| Compound | Space group | Case | Theory | Remark | E$_{f}$ [eV per atom] |
|---|---|---|---|---|---|
| Sr2ScNbO6 | P4/mmm | - | rSCAN | - | -3.33 |
| Ga3PSb2 | C222 | - | r2SCAN+rVV10 | doubtful: it includes the strain energy of another functional's geometry | -0.24 |
| In$_{2}$Al$_{3}$As$_{3}$Sb$_{2}$ | Cm, monoclinic | - | DFT-PBE | - | -0.26 |
| ZrMg3 | Pm-3m | - | DFT-PBE | - | 0.04 |
| W2MoSi6 | C222 | - | DFT-PBE | - | -0.33 |
| Hg$_{2}$TeS | P4/mmm, tetragonal | - | MACE-MPA-0 (machine-learned potential) | doubtful: it relaxed to a cell whose proportions differ from the given one's by over 8% | 0.32 |
| NbTaN$_{2}$ | P$\bar{6}$m2, hexagonal | - | RPBE | - | -0.99 |
| In$_{3}$Sc$_{4}$N$_{7}$ | R$\bar{3}$m, rhombohedral | R$\bar{3}$m-type order, 14% pairs of dissimilar atoms | PET-OMAD-S (machine-learned potential) | - | -1.12 |
| B2 ScCd | Pm-3m | - | rev-vdW-DF2 | - | -0.31 |
| In$_{2}$SbBi | P4mm, tetragonal | - | DFT (LDA) | - | 0.00 |
| RuNbBa$_{2}$O$_{6}$ | Fm$\bar{3}$m, cubic | - | DFT-PBEsol | doubtful: it includes the strain energy of another functional's geometry | -2.50 |
| In$_{2}$Cu$_{2}$AuNi | P3m1, trigonal | - | WC | - | -0.03 |